When the (110) surface of LiMgRuGe (space group F-43m) is calculated with r2SCAN, the surface energy is 0.92 J/m².